Stillinger-Weber (force field) gives rhombohedral ordered HgS0.2Se0.8 in R3m, no. 160 a Hill shear modulus of 19.74 GPa, a VRH Young's modulus of 52.86 GPa, a second-order elastic constant C11 of 83.66 GPa, a second-order elastic constant C12 of 41.85 GPa, a second-order elastic constant C13 of 38.59 GPa and a second-order elastic constant C33 of 86.33 GPa. DFT (PBEsol) gives Si in Ia-3 (-1.5% uniaxial strain along [001]) (remark: doubtful: differences from other cells or methods may come from unequal k-meshes, smearings or other settings) a lowest optical phonon frequency at Γ (imaginary shown as negative) of 146.2 cm⁻¹. DFT (PBEsol) predicts that rhombohedral Al2Fe5 in R-3m, no. 166 has a bulk modulus K of 180 GPa. r2SCAN meta-GGA gives tetragonal CaPPd2Sb in I4mm, no. 107 a bulk resistivity × MFP, c direction of 11.93 10⁻¹⁶ Ω m². PBEsol+DMFT gives tetragonal Al2Co3Ru in P4mm, no. 99 a maximum PM-phase persistent d-shell moment of 0.814 μB, a largest instantaneous d-electron local moment of 1.535 μB and a quasiparticle mass renormalization of 2.295. r2SCAN meta-GGA gives rhombohedral CdMgS5Zn3 in R3m, no. 160 a calculated minimum direct band gap of 2.209 eV. r2SCAN meta-GGA gives cubic AgBC4N4 in P-43m, no. 215 (+2.25% strain along [111], no Poisson relaxation) an average nearest-neighbor distance of 1.306 Å, a shortest center-to-vertex distance in the N coordination polyhedron of 1.152 Å and a largest N–ligand distance in the first coordination shell of 1.152 Å. TPSS gives monoclinic Al4AsNP2 in Pm, no. 6 (remark: doubtful: it includes the strain energy of another functional's geometry) a ΔH_f of -0.6 eV/atom. DFT (PBEsol) gives NiPtPd8Bi2 in C2/m (at 4.5 GPa) a cell volume per atom of 15 Å³/atom. r²SCANh gives orthorhombic Au2BrCs3 in Immm, no. 71 (4 GPa) a calculated minimum direct band gap of 2.245 eV. PBEsol+DMFT predicts that tetragonal Co2PtTi3 in P4/mmm, no. 123 has a maximum PM-phase persistent d-shell moment of 0.323 μB, a largest instantaneous d-electron local moment of 1.634 μB and a quasiparticle mass renormalization of 1.391. HSE06 hybrid DFT predicts that MgZn3Se4 in R3m has a ΔH_f of -1.0 eV/atom. BEEF-vdW gives orthorhombic BrClCs2I4Pb2 in Amm2, no. 38 (remark: doubtful: the cell and its end members may not have kept one structure) a ΔE_mix vs. Amm2 Cs2Pb2Cl5Br and Amm2 Cs2Pb2I5Br of 6.246 meV per atom. r2SCAN meta-GGA predicts that rhombohedral Ga2O5Zn2 in R3m, no. 160 (biaxially strained by -1.5% in the (10-10) plane) has an E_strained − E_unstrained of 3.556 meV per atom and a mean in-plane normal stress in the tension-positive convention of -3.484 GPa. DFT (PBEsol) gives tetragonal CaMg2Pd3 in P4/mmm, no. 123 (remark: without LO-TO splitting) a top zone-centre optical mode of 289 cm⁻¹. DFT (PBEsol) predicts that Ra2MgF6 in I4/mmm (remark: doubtful) has a hole effective mass (harmonic mean over directions) of 3.000 mₑ.